First-principles data

NaFeZn3F9 (P-6c2) by PBE+U -> formation energy per atom -2.6 eV per atom
monoclinic CoPtGeSi (Pm) by r2SCAN -> formation energy per atom -0.4 eV per atom
orthorhombic NbTaMo2Si4 (Pmmm) by rSCAN (remark: doubtful: it includes the strain energy of another functional's geometry) -> formation energy per atom -0.1 eV per atom
rhombohedral Pb5Se2Te3 (R-3m) by r2SCAN -> formation energy per atom -0.6 eV per atom
TiW4Ru5 (P4/mmm) by PET-OMAD-S (machine-learned potential) -> formation energy per atom 0.0 eV per atom
Fe8Co5Pd3 (Cmm2) by PBE -> formation energy per atom 0.0 eV per atom
AgCo3 (Pmmm) by PBE (remark: doubtful: it includes the strain energy of another functional's geometry) -> formation energy per atom 0.3 eV per atom
half-Heusler LuNiBi (F-43m) by r2SCAN -> formation energy per atom -0.7 eV per atom
hexagonal WMoN2I2 (P-6m2) by PBE+D3(BJ) -> formation energy per atom 0.4 eV per atom
BaCu2Se2 (I4/mmm) by PBE -> formation energy per atom -0.9 eV per atom
rhombohedral HgPSe2 (R-3m) by PBE -> formation energy per atom 0.1 eV per atom
orthorhombic Sc3Y2N5 (Immm) by PBEsol -> formation energy per atom -1.9 eV per atom
trigonal GaSc2BN4 (P3m1) by PET-OMat-S (machine-learned potential) -> formation energy per atom -0.9 eV per atom
orthorhombic Al2GaP3 (Imm2) by PBEsol -> formation energy per atom -0.5 eV per atom
tetragonal TaNbTe8 (P422) by PET-OMat-S (machine-learned potential) -> formation energy per atom -0.3 eV per atom
orthorhombic AlSc2N3 (Immm) by LDA -> formation energy per atom -2.2 eV per atom